Calculated properties

According to r2SCAN + spin-orbit coupling, holes in SrLa2F8 (space group Cm) has a peak relaxation-time-normalized power factor at 300 K of 12 ×10¹⁰ W/(m K² s), a peak relaxation-time-normalized power factor at 600 K of 15 ×10¹⁰ W/(m K² s) and a peak relaxation-time-normalized power factor at 900 K of 14 ×10¹⁰ W/(m K² s).
At the HSE06 + spin-orbit coupling level, holes in Ag2GaBSe4 (space group I-4) shows a thermoelectric power (TEP) at 900 K with doping of 1e+18 per cubic centimetre of 760 uV/K, a thermoelectric power (TEP) at 900 K with doping of 1e+19 per cubic centimetre of 562 uV/K, a thermoelectric power (TEP) at 900 K with doping of 1e+20 per cubic centimetre of 366 uV/K and a thermoelectric power (TEP) at 900 K with doping of 1e+21 per cubic centimetre of 177 uV/K.